DFT results

At the HSE06 ΔSCF level, a Si atom (bonded to 1 O at 1.68 Å and 3 Si at 2.39 to 2.54 Å; 1.3 Å from the defect's centre; 0.4 Å into the Si from the Si/SiO2 interface at the channel's lower face) at an O vacancy (charge 0; 0.2 Å into the Si from the Si/SiO2 interface at the channel's lower face) in a stack of Si(001)/SiO2/HfO2 stack (remark: atoms' shifts narrowly missed their lab check; one small model of the interface; the frozen core made Si's shifts 12% too large in test molecules) shows a Si 2p core-level binding-energy shift ΔEB from the average peak position inside the pristine silicon of 1.31 eV.

At the PBEsol ΔSCF on r2SCAN geometries level, the Fe_i defect in 4H-SiC (4H polytype, charge -2, atom: Si with 4 C at 1.88 to 1.95 Å and 1 Fe at 2.21 Å, 2.2 Å from the defect) (remark: such values missed their lab check; the frozen core may make Si's shifts 10 to 20% too large) shows a Si 2p core-level shift relative to the same site in the perfect crystal of -1.08 eV and a Si 2p core-level binding energy shift relative to the average over Si sites in the perfect crystal of -1.06 eV.

According to HSE06 ΔSCF, a Si atom (bonded to 3 Si at 2.35 to 2.39 Å; 2.1 Å from the defect's centre; 3.0 Å into the Si0.75Ge0.25 from the Si0.75Ge0.25/SiO2 interface at the channel's upper face) at a Si vacancy (charge -2; 1.7 Å into the Si0.75Ge0.25 from the Si0.75Ge0.25/SiO2 interface at the channel's upper face) in a stack of HfO2/SiO2 on (001) Si0.75Ge0.25 coherently strained to silicon (remark: atoms' shifts narrowly missed their lab check; one small model of the interface; the alloy is an ordered stand-in; atoms move off their sites; the frozen core made Si's shifts 12% too large in test molecules) has a Si 2p core-level shift relative to the mean binding energy inside defect-free Si0.75Ge0.25 of -1.43 eV.

At the HSE06 ΔSCF level, a Si atom (bonded to 2 O at 1.64 to 1.65 Å, 1 N at 1.70 Å and 1 Si at 2.38 Å; 1.5 Å from the defect's centre; 0.4 Å into the amorphous SiO2 from the interface) at an O vacancy (charge -1; spin moment 1 μB; 0.4 Å into the amorphous SiO2 from the interface) in a stack of SiO2/Si3N4 stack (remark: atoms' shifts narrowly missed their lab check; one small model of the interface; the mean of any spin-split line; the carrier is trapped on other atoms nearby; the frozen core made Si's shifts 12% too large in test molecules) shows a Si 2p core-level shift relative to the same atom in the defect-free structure of -1.46 eV.